DFT (r2SCAN) run on clinosafflorite (cobalt diarsenide) finished: distance between the nearest cobalt and arsenic atoms = 2.30 Å
DFT (r2SCAN) run on rhombohedral Mg16Al13 (space group R3m) finished: closest Al–Al contact distance = 2.67 Å, distance between the nearest magnesium and aluminum atoms = 2.86 Å, closest Mg–Mg contact distance = 3.01 Å
DFT (r2SCAN) run on tetragonal La2Ni4PdP3 (space group P-4m2) finished: distance between the nearest nickel and phosphorus atoms = 2.26 Å, distance between the nearest nickel and palladium atoms = 2.43 Å, distance between the nearest lanthanum and nickel atoms = 3.07 Å
r2SCAN+U run on monoclinic Cu2NiSnO4 (space group P2/m) finished: distance between the nearest copper and oxygen atoms = 1.83 Å, distance between the nearest tin and oxygen atoms = 2.04 Å, distance between the nearest nickel and oxygen atoms = 2.08 Å
DFT (r2SCAN) run on orthorhombic Am2SnS5 (space group Pbam) finished: distance between the nearest tin and sulfur atoms = 2.52 Å, distance between the nearest americium and sulfur atoms = 2.78 Å
DFT (r2SCAN) run on monoclinic TlMnNpS4 (space group P2_1/m) finished: distance between the nearest manganese and sulfur atoms = 2.22 Å, distance between the nearest neptunium and sulfur atoms = 2.73 Å, distance between the nearest thallium and sulfur atoms = 3.15 Å
r2SCAN+rVV10 run on triclinic KBrCl3 (space group P1) finished: closest Cl–Cl contact distance = 2.08 Å, distance between the nearest bromine and chlorine atoms = 2.31 Å, distance between the nearest potassium and chlorine atoms = 3.10 Å
DFT (r2SCAN) run on orthorhombic Au2InSn (space group Pmmn) finished: closest Au–Au contact distance = 2.80 Å, distance between the nearest gold and indium atoms = 2.85 Å, distance between the nearest gold and tin atoms = 2.85 Å
DFT (r2SCAN) run on triclinic AuCm3O6 (space group P-1) finished: distance between the nearest gold and oxygen atoms = 2.00 Å, nearest-neighbour distance d(Cm–O) = 2.28 Å
DFT (r2SCAN) run on CdHfTeO6 (space group P-31c) finished: distance between the nearest tellurium and oxygen atoms = 1.93 Å, distance between the nearest hafnium and oxygen atoms = 2.09 Å, distance between the nearest cadmium and oxygen atoms = 2.35 Å
DFT (r2SCAN) run on tetragonal ScNi4Al8 (space group I4/mmm) finished: distance between the nearest nickel and aluminum atoms = 2.47 Å, distance between the nearest scandium and aluminum atoms = 2.88 Å
DFT (r2SCAN) run on monoclinic Sc2Hf (space group Cm) finished: distance between the nearest scandium and hafnium atoms = 2.87 Å, closest Sc–Sc contact distance = 3.05 Å, closest Hf–Hf contact distance = 3.15 Å
DFT (r2SCAN) run on orthorhombic Y2Zn3Ge (space group Fmmm) finished: closest Zn–Zn contact distance = 2.46 Å, distance between the nearest zinc and germanium atoms = 2.51 Å, distance between the nearest yttrium and zinc atoms = 3.08 Å, distance between the nearest yttrium and germanium atoms = 3.10 Å
DFT (r2SCAN) run on tetragonal Y5Ga3 (space group P4/ncc) finished: closest Ga–Ga contact distance = 2.63 Å, distance between the nearest yttrium and gallium atoms = 3.03 Å
r2SCAN+rVV10 run on tetragonal BaBiS2F (space group P4/nmm) finished: distance between the nearest bismuth and sulfur atoms = 2.47 Å, distance between the nearest barium and fluorine atoms = 2.61 Å
DFT (r2SCAN) run on orthorhombic MgRuGa (space group Pmmm) finished: distance between the nearest ruthenium and gallium atoms = 2.50 Å, distance between the nearest magnesium and ruthenium atoms = 2.73 Å
r2SCAN+U+rVV10 run on monoclinic Mo2NCl8 (space group P2/c) finished: distance between the nearest molybdenum and nitrogen atoms = 1.67 Å, distance between the nearest molybdenum and chlorine atoms = 2.25 Å
r2SCAN+rVV10 run on CsSc2Br6 (space group C2/m) finished: distance between the nearest scandium and bromine atoms = 2.66 Å, distance between the nearest cesium and bromine atoms = 3.54 Å
DFT (r2SCAN) run on orthorhombic PuNiIr (space group Imma) finished: closest Ni–Ni contact distance = 2.55 Å, distance between the nearest nickel and iridium atoms = 2.59 Å, distance between the nearest plutonium and nickel atoms = 3.00 Å
DFT (r2SCAN) run on orthorhombic Hf2Cr4Si5 (space group Ibam) finished: closest Si–Si contact distance = 2.34 Å, distance between the nearest chromium and silicon atoms = 2.39 Å, distance between the nearest hafnium and silicon atoms = 2.63 Å
DFT (r2SCAN) run on CaAgScS3 (space group P21/m) finished: distance between the nearest silver and sulfur atoms = 2.46 Å, distance between the nearest scandium and sulfur atoms = 2.56 Å, distance between the nearest calcium and sulfur atoms = 2.89 Å
DFT (r2SCAN) run on rhombohedral Ba2Au6InSi (space group R-3m) finished: distance between the nearest gold and silicon atoms = 2.43 Å, distance between the nearest gold and indium atoms = 2.73 Å, distance between the nearest barium and gold atoms = 3.61 Å
r2SCAN+rVV10 run on Ba7AgSb2O2 (space group I4/mmm) finished: distance between the nearest barium and oxygen atoms = 2.66 Å, distance between the nearest barium and antimony atoms = 3.49 Å, distance between the nearest barium and silver atoms = 3.76 Å
r2SCAN+rVV10 run on C5H10N2O7P2 (space group P-1) finished: distance between the nearest hydrogen and oxygen atoms = 0.99 Å, distance between the nearest hydrogen and nitrogen atoms = 1.04 Å, distance between the nearest carbon and hydrogen atoms = 1.08 Å, distance between the nearest carbon and nitrogen atoms = 1.33 Å, distance between the nearest carbon and oxygen atoms = 1.42 Å, distance between the nearest phosphorus and oxygen atoms = 1.49 Å
r2SCAN+rVV10 run on Gd2PCl2 (space group P-3m1) finished: distance between the nearest gadolinium and phosphorus atoms = 2.78 Å, distance between the nearest gadolinium and chlorine atoms = 2.82 Å
r2SCAN+U+rVV10 run on triclinic MnH10As4O16 (space group P-1) finished: distance between the nearest hydrogen and oxygen atoms = 0.99 Å, distance between the nearest arsenic and oxygen atoms = 1.66 Å, distance between the nearest manganese and oxygen atoms = 2.14 Å
DFT (r2SCAN) run on tetragonal Y4NiZn3 (space group P4/mmm) finished: distance between the nearest yttrium and nickel atoms = 2.96 Å, distance between the nearest yttrium and zinc atoms = 3.06 Å
r2SCAN+rVV10 run on monoclinic KNbOI4 (space group C2) finished: distance between the nearest niobium and oxygen atoms = 1.76 Å, distance between the nearest niobium and iodine atoms = 2.78 Å, distance between the nearest potassium and iodine atoms = 3.52 Å
r2SCAN+rVV10 run on K4Y3PaTe8 (space group R-3m) finished: distance between the nearest yttrium and tellurium atoms = 3.10 Å, distance between the nearest protactinium and tellurium atoms = 3.14 Å, distance between the nearest potassium and tellurium atoms = 3.45 Å
r2SCAN+U run on Rb2Ba2NpO6 (space group C2/m) finished: distance between the nearest neptunium and oxygen atoms = 2.07 Å, distance between the nearest barium and oxygen atoms = 2.63 Å, distance between the nearest rubidium and oxygen atoms = 2.86 Å
DFT (r2SCAN) run on LaScCu3 (space group Cmcm) finished: closest Cu–Cu contact distance = 2.49 Å, distance between the nearest scandium and copper atoms = 2.73 Å, distance between the nearest lanthanum and copper atoms = 3.06 Å
r2SCAN+rVV10 run on KCd5Cl11 (space group C2/m) finished: distance between the nearest cadmium and chlorine atoms = 2.47 Å, distance between the nearest potassium and chlorine atoms = 3.24 Å